{"formula": "Mg at the Σ5 symmetric tilt grain boundary on the (310) plane with [001] tilt axis in fcc Al", "case": "replacing the least crowded aluminum atom, one solute atom for every 1.01 nm²", "xc": "r2SCAN", "remark": "this method missed its lab check", "segregation energy relative to a substitutional site in bulk Al (negative = favorable segregation) [eV]": -0.59}